Simulation summary

| Formula | Case | Method | Remark | Result |
|---|---|---|---|---|
| Ru(chd)(CO)3 adsorbed on Ru(10-15) precovered with 1.2 chd per nm² | 1.69 nm² cell, chd: 1,3-cyclohexadiene | optB88-vdW//rev-vdW-DF2 | the same calculation in rev-vdW-DF2 missed its lab check on clean surfaces; an adsorbed state may be short-lived; it may split as it lands | change in adsorption energy from the clean surface (positive if weaker) 0.56 eV |
| amorphous In-Ga-Zn oxide (In:Ga:Zn = 2:3:1) | O atom (bonded to 3 Ga and 1 Zn at 1.94 to 2.11 Å), defect-free, quenched sample 5 | r2SCAN with semicore states | such values missed their lab check; a learned potential made the glass | quadrupole coupling C_Q of ¹⁷O 1.64 MHz |